Simulation summary

Ti9ZnIn2 (P4/mmm), neutral point defect V_Ti (site 2 of 4), 24 atoms/cell by optB88-vdW -> N(E) within ~0.4 eV of EF 1.329 states/eV per atom
inverse Heusler Mn2FeGa (110) (F-43m), thickness t = 4.0 Å by PBEsol+SOC -> surface energy σ 2.5 J/m2
TaGa2Al (100) (I4/mmm), thickness t = 3.8 Å by HSE03 (remark: doubtful) -> N(E) within ~0.2 eV of EF 0.810 states/eV per atom
Fr2MgH4 (I4/mmm), neutral point defect H_i, 35 atoms/cell by TASK -> net spin magnetization integrated over the cell 1 μ_B
Sn2Ge3Si7 (Pm), neutral point defect Ge_Si (site 4 of 7), 24 atoms/cell by DD-r2SCANH -> theoretical maximum bandgap in the neighbourhood of the Fermi energy 0.784 eV, theoretical electronic gap between occupied and empty levels 0.784 eV
Nb2O3 (110) (C2/c), thickness t = 8.8 Å by HISS+SOC (remark: doubtful: it includes the strain energy of another functional's geometry) -> surface energy σ 2.1 J/m2
orthorhombic SiSe2 (Ibam), Mg substituting for Si, 1 in 12 by r2SCANh -> theoretical maximum bandgap in the neighbourhood of the Fermi energy 2.070 eV, net spin magnetization integrated over the cell 1.978 μ_B, maximum spin magnetic moment on a single atom 0.210 μ_B [lab value: undoped SiSe2 (phase not stated): band gap 2.4 eV]
CuSiAsS (R3m) by DFT-PBEsol -> c44 36.07 GPa, Poisson's ratio (Voigt–Reuss–Hill average) 0.290, speed of sound (longitudinal, polycrystalline) 5.696 km/s, S-wave velocity of the polycrystalline material 3.099 km/s, Debye temperature ΘD from the average sound velocity 387.8 K
MgAg8In2 (C2/m), (100) surface, 14.3 Å film by vdW-DF-C09 -> workfunction 4.1 eV
KGeH3 (P21/m) by DFT-HSE06 -> theoretical lowest direct band-gap energy E_dir 3.230 eV, directionally averaged hole effective mass (harmonic mean) 1.034 m_0
UCuGa (10-10) (P63/mmc), thickness t = 15.8 Å by PET-OMat-S (machine-learned potential) -> surface energy σ 1.3 J/m2
AgSn5Sb4 (100) (I4/mmm), thickness t = 6.0 Å by DFT-r2SCAN -> ⟨dNN⟩ 2.881 angstrom, slab thickness between the outermost nuclei 3.574 angstrom, minimum distance between any two atoms 2.743 angstrom
Mn2AuN (11-20) (R-3m), thickness t = 4.3 Å by DFT-r2SCAN -> N(E) within ~0.2 eV of EF 0.605 states/eV per atom, spin polarization near the Fermi level 13.23 %, maximum spin magnetic moment on a single atom 3.743 μ_B
LaAg2Zn (11-20) (R-3m), thickness t = 11.4 Å by r2SCAN+D4 -> workfunction 3.6 eV
In2Ga4P3Sb3 (P3m1), neutral point defect Sb_In (next to 3 P and 1 Sb), 48-atom cell, μi = μi(pure element) by AM05 (remark: doubtful: it includes the strain energy of another functional's geometry) -> defect formation enthalpy ΔHf 1.8 eV
TiRh8, slab model of the (110) surface, approx. thickness: 11 Å, orientation: {100} (parent cubic basis), substitution: Ru for outermost Rh by BLYP -> workfunction 4.5 eV
Ga2Al3P3Sb2 (Cm), Sn substituting for Sb (site 2 of 2), 1 in 6 by DFT-PBEsol -> theoretical electronic gap between occupied and empty levels 0.000 eV
Mn2Cl2BrI (Cm) by rVV10 -> maximum spin magnetic moment on a single atom 4.472 μ_B
Sc3Zr3MnSb2 (P-62m) by DFT-PBEsol (remark: doubtful: it relaxed to a cell whose proportions differ from the given one's by over 8%) -> N(E) within ~0.4 eV of EF 1.100 states/eV per atom, spin polarization near the Fermi level 2.46 %, maximum spin magnetic moment on a single atom 0.749 μ_B
Nb5Ru6Pt (Immm) by DFT-PBEsol -> ΔHf -0.3 eV/atom
stannite-type Cu2CoSnSe4, point defect Ge_Sn, 1/4 substitution by DFT (LDA) (remark: doubtful) -> net spin magnetization integrated over the cell 0.308 μ_B, maximum spin magnetic moment on a single atom 1.486 μ_B
TiNb3Co7Cu (R3m), point defect Ag_Cu, 1/4 substitution by DFT-r2SCAN -> a-axis length 4.742 angstrom, cell length c 23.21 angstrom, mean distance between the dopant and its 6 nearest neighbours 2.456 angstrom, change in average atomic volume 1.127 %
WC-type ZrTe, Zr-site vanadium, 1/18 substitution by r2SCAN+rVV10 -> N(E) within ~0.4 eV of EF 0.299 states/eV per atom, spin polarization near the Fermi level 28.14 %, net spin magnetization integrated over the cell 1.279 μ_B, maximum spin magnetic moment on a single atom 2.474 μ_B
Li18Th9As16Se2 (C2/m), near pair by DFT-r2SCAN (remark: doubtful) -> pair interaction energy E_int (negative values indicate attraction) 0.112 eV